Calculated properties

NbRuIrMo in Pmmm by HSEsol -> bulk modulus B0 316 GPa
AlNi₄ in I4/m by r²SCAN+rVV10 -> DOS within ~0.4 eV of EF 1.268 states/eV per atom
AlP₂Tl in I-42d by r²SCAN+SOC -> average volume per atom 23 Å3/atom
In₂Ni₃Se₂ in R-3m, under 8 GPa pressure by PBEsol (remark: without LO-TO splitting) -> highest Γ-point phonon frequency 365 1/cm
AsF₆K in R-3, +3% [0001] uniaxial strain, lateral dimensions fixed by r2SCAN -> mean nearest-neighbour distance 1.881 angstrom, smallest first-neighbour distance of fluorine 1.741 angstrom, longest center-to-vertex distance in the F coordination polyhedron 1.741 angstrom
OTa in R-3m by HSE06 -> DOS within ~0.2 eV of EF 0.361 states/eV per atom, average electron speed at the Fermi level 9.294 10⁵ m/s
CdPRb in P6₃/mmc by r2SCAN (remark: without LO-TO splitting) -> highest Γ-point phonon frequency 269 1/cm
BaCaPbBi in Pmmm by PBEsol+D3(BJ) -> DOS within ~0.2 eV of EF 0.546 states/eV per atom, average electron speed at the Fermi level 7.194 10⁵ m/s
Al₂As₄BIn in Amm2, at the lattice parameters of InAl₂BP₄ by HSE06 -> theoretical lowest direct band-gap energy E_dir 0.707 eV
Au₂Ba₄OS₇Sr in Cm by MACE-MPA-0 (machine-learned potential) -> average volume per atom 27 Å3/atom
TiNi2 in Cmcm, +2% uniaxial strain along [010], other dimensions held by r2SCAN (remark: without LO-TO splitting) -> highest Γ-point phonon frequency 276 1/cm
BeHg2TeSe2 in Cmc21 by HSE06 -> average Se nearest-neighbor distance 2.214 angstrom
MnO₄W in P-1, at the lattice parameters of CuWO₄ by PBEsol (remark: doubtful: two programs disagree under PBEsol) -> total magnetic moment per atom 0.8 Bohr magnetons per atom
Ag₂MgS₄Sb in I-42m by r²SCAN+SOC -> DOS within ~0.2 eV of EF 0.377 states/eV per atom
CuOSc₂ in R3m, +3% (0001) biaxial strain, out-of-plane dimension fixed by SevenNet-0 (machine-learned potential) (remark: without LO-TO splitting) -> highest Γ-point phonon frequency 318 1/cm
AgAuTeY₂ in P-6m2 by MACE-MPA-0 (machine-learned potential) -> lowest optical phonon frequency at Γ (imaginary shown as negative) 49.63 1/cm
Heusler InMnPd₂ by r2SCAN -> average volume per atom 16 Å3/atom
Ge₂MgPdSr in I-4m2, under +4.5% shear between [100] and [001] by HSE06 -> DOS within ~0.2 eV of EF 0.270 states/eV per atom, strain energy per atom 7.152 meV per atom, shear stress τ 2.368 GPa
GeHfO₈Ti₂ in P2/m by HSE06 -> theoretical lowest direct band-gap energy E_dir 3.429 eV
AgAlO2 in Pna21, +2.4% shear strain between [001] and [010] by optB88-vdW -> theoretical lowest direct band-gap energy E_dir 1.109 eV
AsOTa in P2₁/c by SevenNet-0 (machine-learned potential) (remark: doubtful: it relaxed to a cell whose proportions differ from the given one's by over 8%) -> bulk modulus B0 141 GPa
Ba₂O₁₈PbV₆ in C222 by N12 (remark: doubtful) -> hole effective mass (harmonic mean over directions) 3.988 m_e
O₂PdSSi in Pmma, under 4 GPa pressure by rVV10 -> DOS within ~0.2 eV of EF 0.097 states/eV per atom
Ag₄CaS₄Sr in C2/m by PET-OMAD-S+D3(BJ) (machine-learned potential) (remark: without LO-TO splitting) -> highest Γ-point phonon frequency 290 1/cm